Q: What does DFT (r2SCAN) give for Co$_{5}$Mn$_{2}$SiB$_{2}$ in P4/mbm, tetragonal?
A: The volume is 9.8 Å³/atom.

Task: estimate the r2SCAN+U result for FeRb$_{3}$O$_{3}$ in C2/m, monoclinic.
Answer: bulk modulus 39 GPa

Q: What does DFT (r2SCAN) give for La2Zr3Ge4 in P21/c?
A: The volume is 22.6 Å³/atom.

Task: estimate the DFT (r2SCAN) result for Ta$_{2}$ZrB$_{6}$ in P6/mmm, hexagonal.
Answer: shear modulus 221 GPa and Young's modulus 529 GPa

Q: What does DFT (r2SCAN) give for the (105) surface of SrBi2Ta2O9 in I4/mmm?
A: The ionization energy is 6.53 eV.

Q: What does r2SCANh give for In$_{5}$As$_{3}$Se$_{3}$ in Cm, monoclinic?
A: The calculated least direct gap is 1.22 eV, the calculated band gap with spin-orbit coupling is 1.15 eV, the density is 5.37 g/cm³ and the energy above competing phases is 5 meV/atom.

Task: estimate the RPA on RPBE's orbitals, for r2SCAN's lowest face result for GaNiCa$_{2}$ in R3m, rhombohedral.
Answer: surface energy by the RPA 0.34 J/m²

Q: What does the study of a defect (r2SCAN+rVV10, against HSE06's band edges) give for Zn at an interstitial site in ordered Mg$_{0.25}$Hg$_{0.5}$Cd$_{0.25}$Te in I$\bar{4}$2m, tetragonal?
A: The defect's formation energy in mid-gap, under the growth that favours it is 1.06 eV and the interstitial's formation energy in mid-gap, from its element is 0.32 eV.